Calculated properties

Ru(acac) adsorbed on Ru(10-15), acac: acetylacetonate; rev-vdW-DF2; q$_{Bader}$(ads) -0.66 e; ΔΦ$_{ads}$ at an area of 1.35 nm² per adsorbate -0.49 eV; highest harmonic wavenumber of the adsorbate 3067 cm-1
pre-reaction complex of the gas-phase ligand exchange Al(CH$_{3}$)$_{2}$Cl + AlH(CH$_{3}$)$_{2}$ → AlH(CH$_{3}$)Cl + Al(CH$_{3}$)$_{3}$, singlet state; ωB97M-V//ωB97X-D3(BJ) (remark: not checked against measurements); enthalpy minus the summed enthalpies of the isolated reactants, all at 298 K -133.9 kJ mol⁻¹
the 180° domain wall on (100) in polar orthorhombic (Pca21) ZrO2, with the tetragonal pattern kept and the polar layers in register, strained across the polar axis by +3% along a and 0% along b; r²SCAN+rVV10 (remark: not checked against measurements); domain wall energy density 206.3 mJ/m²; barrier for the whole wall to move one step, with oxygen staying in its cation tetrahedron 74.0 mJ/m²; critical field for rigid domain-wall motion at 0 K with oxygen remaining in its cation tetrahedron 7.4 MV/cm; change in polarization across the wall, with oxygen staying in its cation tetrahedron 93.2 μC/cm²; normal expansion at the domain wall, δ$_{⊥}$ 6 pm
bare tungsten(110), reaction Ta(NMe2)5 → Ta(NMe2)4* + NMe2* (Ta(NMe2)5 = pentakis(dimethylamido)tantalum) at a full inhibitor layer of aniline (bound by aniline → C6H6N* + ½ H2; 2.0 per nm²), less one molecule per cell,, in-plane cell area 1.48 nm²; r²SCAN+rVV10; Bader charge of the reacting W atom at the transition state 0.36 e; Bader charge of the reacting Ta atom at the transition state 2.52 e; Bader charge of the reacting N atom at the transition state -1.18 e
rutile TiO$_{2}$ with 1 Ti replaced by Ge in a supercell of 8 formula units, P1 structure, (101) film constrained to the SnO$_{2}$ lattice, directions refer to the ideal rutile cell, single-domain response at fixed strain and 0 K; DFT-PBEsol (remark: the same calculation in r2SCAN+rVV10 missed its lab check; the cell is polar, so this may be a frozen ferroelectric's response; undoped rutile TiO2 comes out much too soft); mean static relative permittivity 56.0; static relative permittivity along the film normal 67.2; ε$_{s}$ along a 47.5; total (electronic + ionic) dielectric constant along b 47.7; zero-frequency relative permittivity for E ∥ c 72.8
reaction PbOF$_{2}$(g) + e⁻ → PbF$_{2}$⁺(g) + O(g) + 2e⁻; B2GP-PLYP-D3(BJ)//ωB97X-D3(BJ) (remark: not checked against measurements); thermodynamic threshold (T = 0 K) 11.96 eV
amorphous InGaZnO_x (In/Ga/Zn molar ratio 3/1/1), O atom (bonded to 4 In; to 3 In without the defect; 2.61 Å from the defect) at interstitial H (charge -1; as H on metal; nearest metals In at 1.8 Å, Ga at 1.9 Å, In at 2.8 Å, In at 3.0 Å and In at 3.2 Å); HSE06 on r²SCAN geometries (remark: such values missed their lab check; a learned potential made the glass; usually not the lowest form at this charge); nuclear quadrupole coupling constant C_Q of ¹⁷O -1.83 MHz
bare TiN(100) slab, tricarbonyl(trimethylenemethane)ruthenium adsorbed on a full inhibitor layer of thiophene (bound by thiophene → C4H3S* + ½ H2; 3.9 per nm²), less one molecule per cell,, 1.78 nm² surface unit cell, gas-phase pressure of 10 Pa; transition-state theory on optB88-vdW//r²SCAN+rVV10 (remark: not checked against measurements; with estimated vibrations); common logarithm of the fraction of sites occupied by the intact molecule at equilibrium at 250 °C, disregarding reactions -0.9
reaction RhCp(CO)2* → RhCp(CO)* + CO* on Rh(111) precovered with 5.7 NH per nm², slab cell with a surface area of 1.57 nm²; harmonic transition-state theory on RPBE//rev-vdW-DF2 (remark: may be too fast, as any rise to the separated fragments isn't counted); log10(k$_{f}$/s⁻¹) at 200 °C 10.0; log10(k$_{f}$/s⁻¹) at 300 °C 10.6; log10(k$_{f}$/s⁻¹) at 400 °C 10.9; log10 of the unblocked reaction probability per gas-surface encounter at 300 °C (no blocking by the layer) -4.0
adsorbed SiH$_{2}$Cl$_{2}$ on unpassivated Ge(100) with a p(2×2) buckled-dimer reconstruction, not dissociated, surface concentration 0.78E14 cm-2; RPBE-D3//r²SCAN+rVV10 (remark: the same calculation in r2SCAN+rVV10 missed its lab check; at best metastable, as a reacted form is lower in r2SCAN+rVV10); E$_{ads}$ (negative for stable adsorption) -0.35 eV
α-quartz SiO2 in P3221, vanadium (V, which isn't a vacancy) on Si's site, charge 0, spin 1/2, about C2 symmetry, nucleus: V with 4 O at 1.76 to 1.77 Å, part of the defect and with the most spin; DFT-HSE06 (remark: not checked against measurements); C$_{Q}$(⁵¹V) 7.29 MHz; asymmetry parameter η 0.80
Zn-doped Σ13 (510)[001] symmetric tilt grain boundary in bcc Mo, area per solute atom of 0.76 nm²; DFT-PBEsol (remark: only its sign in r2SCAN was checked against measurements); free-surface minus interface segregation energy per solute atom (Rice-Wang, negative = embrittling), with the solute at its as-cleaved surface site -1.16 eV
the gas-phase protolysis HfCl4 + HI → HfCl3I + HCl; transition-state theory with Eckart tunneling on ωB97M-V//ωB97X-D3(BJ) (remark: this method missed its lab check on rates); high-pressure-limit log₁₀(reaction efficiency per collision) at 100 °C -9.4; high-pressure-limit log₁₀(reaction efficiency per collision) at 200 °C -8.1; high-pressure-limit log₁₀(reaction efficiency per collision) at 300 °C -7.3; high-pressure-limit log₁₀(reaction efficiency per collision) at 400 °C -6.6
an isolated pair of neutral He and Pd atoms, lowest electronic state found, head-on collision, by centre-of-mass energy; scalar-relativistic r²SCAN (remark: not checked against measurements); distance of closest approach r$_{0}$ at E = 1 eV 1.459 Å; distance of closest approach r$_{0}$ at E = 3 eV 1.281 Å; distance of closest approach r$_{0}$ at E = 10 eV 1.064 Å; distance of closest approach r$_{0}$ at E = 30 eV 0.851 Å; distance of closest approach r$_{0}$ at E = 100 eV 0.621 Å; distance of closest approach r$_{0}$ at E = 300 eV 0.4405 Å
gas-phase dissociative ionization e⁻ + Rh(hfac)(C2H4)2 → Rh(C2H4)2⁺ + hfac + 2 e⁻, hfac: hexafluoroacetylacetonato; r²SCAN-D4//ωB97X-D3(BJ) (remark: not checked against measurements; a ground state's spin is unsure); thermodynamic threshold (T = 0 K) 11.07 eV
Si(100)-2×1 passivated with one OH/H pair per dimer, OH aligned along one side of the row, after OH-to-F exchange at 0.8 nm⁻², recoil ejection of F from the surface, outward normal impulse on the fluorine atom, bound to 1 surface silicon atom and recessed 0.59 Å from the highest atom, recoil energy 6.737 eV, one trajectory in a 1.18 nm² cell at 0 K; r²SCAN molecular dynamics; F rise (t = 6.8 fs) 0.53 Å; F rise (t = 14.87 fs) 1.06 Å; F rise (t = 23.87 fs) 1.54 Å; F rise (t = 34.37 fs) 2.00 Å; F rise (t = 49.37 fs) 2.55 Å; F rise (t = 64.37 fs) 3.03 Å
pre-reaction complex of the gas-phase ligand exchange MoF$_{6}$ + Al(CH$_{3}$)$_{3}$ → Mo(CH$_{3}$)F$_{5}$ + Al(CH$_{3}$)$_{2}$F, singlet state; PW6B95-D3(BJ)//ωB97X-D3(BJ) (remark: not checked against measurements); enthalpy minus the summed enthalpies of the isolated reactants, all at 298 K -22.6 kJ mol⁻¹
gas-phase dissociative electron attachment e⁻ + Sn(allyl)2 → Sn(allyl)⁻ (rearranged) + allyl; B2GP-PLYP-D3(BJ)//ωB97X-D3(BJ) (remark: not checked against measurements); thermodynamic threshold (T = 0 K) 1.18 eV
F_O in amorphous Ga-Zn oxide (Ga:Zn = 2:1), charge -1, as a fluoride ion, with two electrons trapped near it, with F bonded to Ga at 1.81 Å; DFT-r2SCAN (remark: a learned potential made the glass; the ion has left its site, so it's more like an interstitial near a neutral vacancy); harmonic wavenumber of the highest localised defect vibration (host immobilised) 500 cm-1; Bader charge of that F -0.77 e
NH$_{2}$/NH-terminated β-Si$_{3}$N$_{4}$(0001) (6.0 NH$_{2}$ nm⁻², 6.0 NH nm⁻²), band of the N-H stretch of hydrogen-bonded NH2 bonded to two Si (the lower in wavenumber of 2 such; one mode per cell) at the reacting site before the step N-MoCl4* + NH3 → N-MoCl3(NH2)* + HCl (earlier: MoCl5 binds at N-H and loses Cl as HCl; one surface proton had also moved), 1.5 nm² per periodic cell; rev-vdW-DF2; mean bond length ⟨r⟩ of the stretching bonds 1.065 Å
V_O defect in the interface region of a-HfO$_{2}$ on a-In$_{2}$O$_{3}$, 0.6 Å into the amorphous In2O3 from interface 1, total charge +2, reaction: H in the O vacancy + H on a nearby anion → the vacancy + H2; r²SCAN + transition-state theory with a kT/h prefactor (remark: one path at one site in one model; the reactants have a lower arrangement; not checked against measurements); log₁₀ of the forward reaction rate (s⁻¹) including zero-point energy at 125 °C 5.7; log₁₀ of the forward reaction rate (s⁻¹) including zero-point energy at 400 °C 8.8
gas-phase reaction InEtCl2 → InEtCl + Cl; PBE0-D3(BJ); reactant In-Cl distance to the leaving group 2.332 Å; total WMBO to the leaving ligand 0.88; relaxed stretching force constant of the bond being broken 196 N/m; Bader fragment charge of the leaving ligand before dissociation -0.61 e; electronic dissociation energy to unrelaxed fragments 393 kJ mol⁻¹
a single Ir adatom at an A step (with a square microfacet), with Ti in every second site of its edge, of Ir(111); RPBE (remark: the same calculation in r2SCAN+rVV10 missed its lab check on metal adatoms; the added element's arrangement is assumed); adsorption energy of the adatom attached to the step from the lower terrace, free-atom reference (negative = bound) -6.347 eV
Ag in Fm-3m, cubic, unsupported Ø 0.46 nm nanowire with [100] axial orientation, made, 4 atoms/cell; DFT-r2SCAN; density of states at the Fermi level 0.589 states/(eV atom)
bare Cu(111), reaction Ru(EtCp)(NC4H4) → C11H12NRu* + H* (by C-H scission; Ru(EtCp)(NC4H4) = (ethylcyclopentadienyl)(pyrrolyl)ruthenium), 0.88 nm² cell; optB88-vdW//r²SCAN+rVV10 (remark: r2SCAN+rVV10 missed its lab check on barriers; a lower, reacted state exists; crowded by its periodic images); activation energy from the adsorbed state 1.94 eV
HfO$_{2}$, O primary knock-on atom (PKA), monoclinic baddeleyite structure, axes a < b < c, β = 99°, bonded to 3 Hf, 192-atom cell at 0 K, kicked about 3° off the line of one of its bonds, away from that neighbour, 33° from pointing at a bonded neighbour, 112° from the c axis, on a line that passes 1.0 Å from the O atom 2.3 Å ahead, one trajectory after a recoil of 29.7 eV; r²SCAN molecular dynamics; kinetic energy of the primary knock-on atom at 2.97 fs 25.34 eV; kinetic energy of the primary knock-on atom at 4.18 fs 20.62 eV; kinetic energy of the primary knock-on atom at 5.45 fs 15.12 eV; kinetic energy of the primary knock-on atom at 8.44 fs 12.19 eV; kinetic energy of the primary knock-on atom at 12.98 fs 9.46 eV; kinetic energy of the primary knock-on atom at 19.21 fs 6.62 eV
GeH$_{2}$(SiH$_{3}$)-SiH$_{3}$ + HO$_{2}$⁻ reaction in aqueous solution (Ge–Si bond oxidation, SiGe cluster model), 1 further explicit water, etchant at 1 mol/L, an alternative to the lowest path found, multistep oxidation; PBE0-D3(BJ)/SMD//B3LYP-D4 (remark: this method missed its lab check; rough, as a constrained structure stands in for a saddle; with so few waters the separated reactants lie too high, so the etchant seems too reactive; ωB97M-V's barriers for Ge and SiGe are far above those from measured etch rates); Gibbs free energy barrier at 25 °C (largest rise from the reactants or any preceding minimum) 35.8 kJ mol⁻¹
Pd on Se's site in free-standing monolayer 2H-WSe2; rev-vdW-DF2; stable charge state at midgap Fermi level 0.00 e
cation-codoped polar orthorhombic ZrO$_{2}$ containing Ca (3.12% of cation sites) and Mo (3.12% of cation sites), stress-free cell, one SQS of composition Zr$_{30}$CaMoO$_{64}$, uniform +P to -P reversal, polar ↔ spacer layers; r²SCAN+rVV10 (remark: not checked against measurements); ferroelectric switching barrier 30.0 meV per formula unit; energy difference between the reversed and initial states at fixed dopant positions 0.1 meV per formula unit; spontaneous polarisation along c, taken as half the switched charge 52.5 μC/cm²
an isolated pair of neutral Be and Sb atoms, lowest electronic state found, head-on collision, by centre-of-mass energy; scalar-relativistic r²SCAN (remark: not checked against measurements); distance of closest approach r$_{0}$ at E = 1000 eV 0.3717 Å; distance of closest approach r$_{0}$ at E = 3000 eV 0.2317 Å
O interstitial in low-density amorphous InGaZnO$_{4}$ (5.53 g/cm³), at a site where it rests at charge 0 as a peroxide ion, with O bonded to Zn at 1.89 Å, In at 2.10 Å, and O bonded to Ga at 1.88 Å, Zn at 2.13 Å, Fermi level at the conduction band minimum, against ½O2; HISS (remark: a learned potential made the glass; not checked against measurements, and a related check on crystals missed; one site in one model); formation energy in charge state 0 0.89 eV
substitutional Co at the Al site of the Σ5 (310)[001] symmetric tilt grain boundary in CsCl-type NiAl, area per solute atom of 0.78 nm²; DFT-r2SCAN (remark: not checked against measurements); E$_{seg}$ at the most stable segregation site, relative to a substitutional site in bulk NiAl (negative if bound) -0.36 eV